## Ta3Se8Br6 (space group P-1)
r²SCAN+rVV10 results
volume: 28.1 Å³ per atom